Computed values

Task: estimate the r²SCAN result for Ca$_3$SbN (No. 166).
Answer: electron density-of-states effective mass 0.99 m₀, effective electron mass m$_n$* in the direction of lowest mass 0.61 m₀, heaviest principal electron mass 0.73 m₀, CB to CB+1 separation ΔE at the CBM k-point 0.00 eV, hole density-of-states effective mass 0.31 m₀ and effective hole mass m$_h$* along the direction of smallest mass 0.17 m₀

Experiment gives BP (F-43m) an electron mass of 0.67 m_e (zincblende, 300 K).
Task: estimate the r²SCAN result for zinc-blende BP (No. 216).
Answer: electron density-of-states effective mass 1.357 m₀, effective electron mass m$_n$* in the direction of lowest mass 0.32 m₀, heaviest principal electron mass 0.32 m₀, CB to CB+1 separation ΔE at the CBM k-point 1.04 eV, hole density-of-states effective mass 1.201 m₀ and effective hole mass m$_h$* along the direction of smallest mass 0.35 m₀

Task: estimate the r2SCAN+D4 result for Li$_2$BiSeBr$_3$ (No. 156).
Answer: electron density-of-states effective mass 0.66 m₀, smallest splitting between the lowest and next conduction bands near the conduction band minimum 1.19 eV, effective electron mass m$_n$* in the direction of lowest mass 0.26 m₀, heaviest principal electron mass 14.06 m₀, CB to CB+1 separation ΔE at the CBM k-point 1.28 eV and hole density-of-states effective mass 6.53 m₀

Q: What does r2SCAN+U give for InCrO$_3$ (No. 161)?
A: The electron density-of-states effective mass is 0.26 m₀, the smallest splitting between the lowest and next conduction bands near the conduction band minimum is 0.38 eV, the effective electron mass m$_n$* in the direction of lowest mass is 0.39 m₀, the heaviest principal electron mass is 0.43 m₀, the CB to CB+1 separation ΔE at the CBM k-point is 0.49 eV and the hole density-of-states effective mass is 5.48 m₀.